DFT results

ordered Mn$_{2}$Ga$_{0.5}$Al$_{0.5}$ (Cmmm) / DFT (PBEsol) / bulk modulus: 229 GPa
PbCaCl$_{4}$ (P4/mmm) / DFT (PBEsol) / volume: 25.9 Å³ per atom
BaZn2Si (R-3m) / DFT-LDA / computed band gap: 0.00 eV
Mo$_{8}$W (I4/mmm), +1.2% (100) biaxial strain / DFT (PBEsol) / density of states within about 0.2 eV of the Fermi level: 0.612 states/eV per atom / energy relative to the unstrained cell: 7.534 meV/atom / mean in-plane stress, positive in tension: 6.437 GPa
Zn₄ScEu (Pmmm) / PET-OMat-S (machine-learned potential) / bulk modulus: 52 GPa
In3PAsN (Imm2) / PET-MAD-S 1.6 (machine-learned potential) / shear modulus (Hill average): 33.58 GPa / Young's modulus (Hill average): 88.23 GPa / Poisson's ratio (Hill average): 0.314 / Vickers hardness (empirical estimate): 5.070 GPa / longitudinal speed of sound in a polycrystal: 4.668 km/s / transverse speed of sound in a polycrystal: 2.432 km/s
Al3Ga2P3Se3 (Pmm2) / rSCAN / volume: 22.5 Å³ per atom
CrCo$_{2}$S$_{4}$ (P$\bar{4}$2m) / BEEF-vdW (remark: doubtful: it relaxed to a cell whose proportions differ from the given one's by over 8%) / density of states within about 0.2 eV of the Fermi level: 0.751 states/eV per atom / spin polarisation near the Fermi level: 65.05 % / largest spin moment on one atom: 0.898 μB
ScHf$_{2}$N (P6$_{3}$/mmc), -2.4% [11$\bar{2}$0] uniaxial strain / r2SCAN meta-GGA / density of states within about 0.2 eV of the Fermi level: 0.859 states/eV per atom / energy relative to the unstrained cell: 7.778 meV/atom / uniaxial stress, positive in tension: -5.885 GPa
AgScGeO4 (I-4), on the lattice of AgAlGeO4 / DD-RSH-CAM / computed smallest direct gap: 5.883 eV
ordered Cd$_{0.2}$Zn$_{0.8}$S$_{0.4}$Te$_{0.6}$ (Cm) / r2SCAN+rVV10 / formation energy: -0.68 eV per atom
Sr$_{2}$Ca$_{2}$Mg$_{2}$P$_{2}$BiSb (Cm) / r2SCAN meta-GGA / formation energy: -1.14 eV per atom
WRh3 (P63/mmc) / r2SCAN meta-GGA / density of states within about 0.2 eV of the Fermi level: 0.722 states/eV per atom
CaLaSbTe (R3m) / PET-OMAD-S (machine-learned potential) / volume: 32.9 Å³ per atom
CuAg$_{2}$Fe (P4/mmm) / r2SCAN meta-GGA / lowest optical phonon at the zone centre (negative if imaginary): 81.36 cm⁻¹
MgCuRhSc (F$\bar{4}$3m) / PET-OMAD-S (machine-learned potential) (remark: without LO-TO splitting) / highest zone-center phonon frequency: 292 cm⁻¹